{"compound": "ScTaSe2S2", "space_group": "No. 12", "method": "HSE06 with spin-orbit coupling", "signed inversion gap at the HSE06 level (positive if normal, negative if inverted) [eV]": -0.36}
{"compound": "Y2SiI2", "space_group": "No. 166", "method": "HSE06 with spin-orbit coupling", "signed inversion gap at the HSE06 level (positive if normal, negative if inverted) [eV]": 0.87, "HSE06+SOC band gap [eV]": 0.34, "topologically nontrivial band gap calculated with HSE06 [eV]": 0.00}
{"compound": "SrSn2As2", "space_group": "No. 166", "method": "HSE06 with spin-orbit coupling", "signed inversion gap at the HSE06 level (positive if normal, negative if inverted) [eV]": -0.03}
{"compound": "BaPbSn", "space_group": "P-3m1", "method": "HSE06 with spin-orbit coupling", "signed inversion gap at the HSE06 level (positive if normal, negative if inverted) [eV]": -2.19}
{"compound": "TlScO2", "space_group": "Pmmn", "method": "HSE06 with spin-orbit coupling", "signed inversion gap at the HSE06 level (positive if normal, negative if inverted) [eV]": 2.98, "topologically nontrivial band gap calculated with HSE06 [eV]": 0.00}
{"compound": "1T-PtS2", "method": "HSE06 with spin-orbit coupling", "signed inversion gap at the HSE06 level (positive if normal, negative if inverted) [eV]": 2.82, "HSE06+SOC band gap [eV]": 1.42, "topologically nontrivial band gap calculated with HSE06 [eV]": 0.00}
{"compound": "Ag3AuO2", "space_group": "No. 166", "method": "HSE06 with spin-orbit coupling", "signed inversion gap at the HSE06 level (positive if normal, negative if inverted) [eV]": 1.66, "HSE06+SOC band gap [eV]": 1.61, "topologically nontrivial band gap calculated with HSE06 [eV]": 0.00}
{"compound": "Bi2SnTe4", "space_group": "No. 166", "method": "HSE06 with spin-orbit coupling", "signed inversion gap at the HSE06 level (positive if normal, negative if inverted) [eV]": -0.56, "topologically nontrivial band gap calculated with HSE06 [eV]": 0.00}
{"compound": "SnTe", "space_group": "No. 62", "method": "HSE06 with spin-orbit coupling", "signed inversion gap at the HSE06 level (positive if normal, negative if inverted) [eV]": 0.80, "HSE06+SOC band gap [eV]": 0.00, "topologically nontrivial band gap calculated with HSE06 [eV]": 0.00}